AM05 predicts that KYbSiS4 (P21) has an Yb spin magnetic moment m_s of 0.55 μB.